crystal  space group  system  method  mean density of states in a window of roughly ±0.2 eV centred on E$_F$ [states/eV per atom]  E$_{strain}$ [meV per atom]  mean in-plane stress σ$_∥$ (positive = tensile) [GPa]
Zr2NTe  Pmm2  +3% biaxial strain in the (100) plane  GGA-PBE  0.798  24.30  5.731